DFT results

Q: What does rev-vdW-DF2//r2SCAN+rVV10 give for the reaction Al* + 3 F* + HBr(g) → Al vacancy + AlF2Br(g) + HF(g) at a top Al atom (originally bonded to 2 O and 2 F) on amorphous Al2O3 with 7.2 F per nm² (1.11 nm² cell) (remark: r2SCAN+rVV10 missed its lab check on which materials etch; one patch of a glass that a learned potential made; the surface is metastable, as it has a lower form)?
A: The overall reaction energy per removed atom is 3.01 eV.

Task: estimate the rev-vdW-DF2//r2SCAN+rVV10 result for the etch reaction HfF4(s) + 2 pyridine(g) → HfF4(py)2(g) (py = pyridine) of solid HfF4 (C2/c) (remark: only r2SCAN+rVV10 has a lab check's verdict).
Answer: overall reaction energy per removed atom -0.03 eV

Q: What does RPBE//r2SCAN+rVV10 give for the reaction Zn* + 2 F* + 2 THF(g) → Zn vacancy + ZnF2(THF)2(g) at a top Zn atom (originally bonded to 4 F and 1 O) on fluorinated wurtzite ZnO (10-10) surface with an F coverage of 11.9 nm⁻² (1.34 nm² surface cell) (remark: not checked against measurements; the surface is metastable, as it has a lower form)?
A: The overall reaction energy per removed atom is 0.74 eV.

Q: What does RPBE//r2SCAN+rVV10 give for the reaction Ni* + 2 Cl* + 2 Hhfac(g) → Ni(hfac)2(g) + 2 HCl(g) at the added Ni atom (originally bonded to 4 Cl) on NiCl2(10-14) with one added NiCl2 unit (1.44 nm² cell) (remark: r2SCAN+rVV10 missed its lab check on which materials etch; a structure isn't fully relaxed; another spin state is close in energy; its electronic state is in doubt)?
A: The overall reaction energy per removed atom is -0.25 eV.

Task: estimate the rev-vdW-DF2//r2SCAN+rVV10 result for the reaction Zr* + 4 F* + 2 Hhfac(g) → Zr vacancy + ZrF2(hfac)2(g) + 2 HF(g) at a top Zr atom (originally bonded to already come out onto the surface, 6.4 Å from its site, and has 6 F) on fluorinated monoclinic ZrO2(-111), with 18.0 F per nm² (in a rebuilt form of the surface, 1.33 nm² cell) (remark: r2SCAN+rVV10 missed its lab check on which materials etch; the surface has many rebuilt forms, and lower ones may exist; the surface is metastable, as it has a lower form).
Answer: overall reaction energy per removed atom 1.80 eV

Task: estimate the ωB97M-V//r2SCAN+rVV10 result for the reaction Mg* + 2 Cl* + HCOOH(g) → Mg vacancy + MgCl(HCOO)(g) + HCl(g) at a top Mg atom (originally bonded to 5 Cl) on MgCl2 surface with (10-14) orientation (1.56 nm² surface cell) (remark: r2SCAN+rVV10 missed its lab check on which materials etch).
Answer: overall reaction energy per removed atom 3.18 eV

Q: What does HSE06-D3(BJ)//r2SCAN+rVV10 give for the reaction Hf* + 4 F* + Al(CH3)3(g) → Hf vacancy + HfF3(CH3)(g) + AlF(CH3)2(g) at a top Hf atom (originally bonded to 6 F) on a-HfOF2 (1.39 nm² surface cell) (remark: r2SCAN+rVV10 missed its lab check on which materials etch; one site of one small amorphous model)?
A: The overall reaction energy per removed atom is 2.66 eV.

Q: What does RPBE//r2SCAN+rVV10 give for the reaction Co* + 2 HCl(g) + 2 PMe3(g) → CoCl2(PMe3)2(g) + H2(g) at the added Co atom (originally bonded to 3 Co) on Co(0001) with an adatom (1.31 nm² surface cell) (remark: not checked against measurements; another spin state is close in energy)?
A: The overall reaction energy per removed atom is -2.05 eV.

Task: estimate the RPBE//r2SCAN+rVV10 result for the reaction Ga* + 3 F* + Ga(NMe2)3(g) → Ga vacancy + GaF2(NMe2)(g) + GaF(NMe2)2(g) at a top Ga atom (originally bonded to 5 F) on (01-12) GaF3 at the fivefold site (2.01 nm² surface cell) (remark: r2SCAN+rVV10 missed its lab check on which materials etch).
Answer: overall reaction energy per removed atom 1.69 eV

Task: estimate the rev-vdW-DF2//r2SCAN+rVV10 result for the reaction Cu* + HCl(g) + PEt3(g) → CuCl(PEt3)(g) + 0.5 H2(g) at the added Cu atom (originally bonded to 3 Cu) on Cu(111) with an adatom (1.37 nm² surface cell) (remark: not checked against measurements).
Answer: overall reaction energy per removed atom -1.22 eV

Q: What does r2SCAN+rVV10 give for the reaction Cu* + 2 Cl* + CH3CN(g) → Cu vacancy + CuCl2(CH3CN)(g) at a top Cu atom (originally bonded to 4 Cl) on CuCl2 surface with (001) orientation (1.67 nm² surface cell) (remark: not checked against measurements; a lower magnetic state may exist)?
A: The overall reaction energy per removed atom is 2.59 eV.

Task: estimate the RPBE//r2SCAN+rVV10 result for the etch reaction SnF4(s) + 3 Hacac(g) → SnF(acac)3(g) + 3 HF(g) of bulk SnF4 (I4/mmm) (remark: only r2SCAN+rVV10 has a lab check's verdict).
Answer: overall reaction energy per removed atom 1.15 eV

Task: estimate the r2SCAN+rVV10 result for the reaction La* + 3 F* + 3 Si(CH3)3(OCH3)(g) → La vacancy + La(OCH3)3(g) + 3 SiF(CH3)3(g) at a top La atom (originally bonded to 9 F) on LaF3 surface with (0001) orientation (1.33 nm² surface cell) (remark: this method missed its lab check on which materials etch).
Answer: overall reaction energy per removed atom 6.65 eV

Task: estimate the RPBE//r2SCAN+rVV10 result for the reaction Zr* + 4 F* + 2 HCOOH(g) → Zr vacancy + ZrF2(HCOO)2(g) + 2 HF(g) at a top Zr atom (originally bonded to 6 F) on (-111) surface of β-ZrF4 (1.80 nm² surface cell) (remark: r2SCAN+rVV10 missed its lab check on which materials etch).
Answer: overall reaction energy per removed atom 1.40 eV

Task: estimate the ωB97M-V//r2SCAN+rVV10 result for the reaction Al* + 3 F* + 3 Hhfac(g) → Al vacancy + Al(hfac)3(g) + 3 HF(g) at a top Al atom (originally bonded to 4 F and 2 O) on amorphous AlOF (in a rebuilt form of the surface, 1.39 nm² cell) (remark: r2SCAN+rVV10 missed its lab check on which materials etch; one site of one small amorphous model).
Answer: overall reaction energy per removed atom 3.81 eV

Task: estimate the HSE06-D3(BJ)//r2SCAN+rVV10 result for the reaction Hf* + 4 Cl* + Hhfac(g) → Hf vacancy + HfCl3(hfac)(g) + HCl(g) at a top Hf atom (originally bonded to 4 O and 3 Cl) on chlorinated monoclinic HfO2(-111), with 9.2 Cl per nm² (1.31 nm² cell) (remark: r2SCAN+rVV10 missed its lab check on which materials etch; includes the strain of a crowded layer; may include a rearrangement of the surface).
Answer: overall reaction energy per removed atom 1.72 eV

Task: estimate the rev-vdW-DF2//r2SCAN+rVV10 result for the reaction Ga* + 3 F* + CH4(g) → Ga vacancy + GaF2(CH3)(g) + HF(g) at a top Ga atom (originally bonded to 3 F and 2 O) on fluorinated β-Ga2O3(010), with 11.6 F per nm² (1.37 nm² cell) (remark: r2SCAN+rVV10 missed its lab check on which materials etch; the surface is metastable, as it has a lower form).
Answer: overall reaction energy per removed atom 4.45 eV

Q: What does r2SCAN+rVV10 give for the reaction Ru* + 4 CO(g) → Ru(CO)4(g) at the added Ru atom (originally bonded to 3 Ru) on Ru(0001) with an adatom (1.57 nm² cell) (remark: not checked against measurements)?
A: The overall reaction energy per removed atom is -3.78 eV.

Task: estimate the rev-vdW-DF2//r2SCAN+rVV10 result for the etch reaction Mo(s) + 3 Hacac(g) → Mo(acac)3(g) + 1.5 H2(g) of bulk-phase Mo (Im-3m) (remark: only r2SCAN+rVV10 has a lab check's verdict).
Answer: overall reaction energy per removed atom -0.34 eV

Task: estimate the HSE06-D3(BJ)//r2SCAN+rVV10 result for the etch reaction 1/2 La2O3(s) + 3 HCl(g) + PEt3(g) → LaCl3(PEt3)(g) + 1.5 H2O(g) of solid La2O3 (P-3m1) (remark: only r2SCAN+rVV10 has a lab check's verdict).
Answer: overall reaction energy per removed atom -0.85 eV

Q: What does ωB97M-V//r2SCAN+rVV10 give for the reaction Zn* + 2 F* + 2 HCl(g) → ZnCl2(g) + 2 HF(g) at the added Zn atom (originally bonded to 5 F) on ZnF2(110) with one added ZnF2 unit (1.65 nm² cell) (remark: r2SCAN+rVV10 missed its lab check on which materials etch)?
A: The overall reaction energy per removed atom is 1.05 eV.

Task: estimate the ωB97M-V//r2SCAN+rVV10 result for the etch reaction CoCl2(s) + TMEDA(g) → CoCl2(TMEDA)(g) (TMEDA = tetramethylethylenediamine) of bulk CoCl2 (R-3m) (remark: only r2SCAN+rVV10 has a lab check's verdict).
Answer: overall reaction energy per removed atom 0.03 eV

Task: estimate the rev-vdW-DF2//r2SCAN+rVV10 result for the reaction Mg* + 2 F* + Hhfac(g) → Mg vacancy + MgF(hfac)(g) + HF(g) at a top Mg atom (originally bonded to 5 F) on MgF2 surface with (110) orientation (1.58 nm² surface cell) (remark: r2SCAN+rVV10 missed its lab check on which materials etch).
Answer: overall reaction energy per removed atom 4.64 eV

Q: What does r2SCAN+rVV10 give for the etch reaction 1/2 In2O3(s) + 3 Hacac(g) → In(acac)3(g) + 1.5 H2O(g) of solid In2O3 (Ia-3)?
A: The overall reaction energy per removed atom is 0.11 eV.